α-cristobalite SiO2(101) with 4.9 F per nm², surface Si atom (bonded to F and 3 O; 1.4 Å below the surface's top heavy atom; one of 4 alike) by r2SCAN+rVV10 → bond length Si-F 1.57 Å, shortest bond length Si-O 1.61 Å, longest bond length Si-O 1.62 Å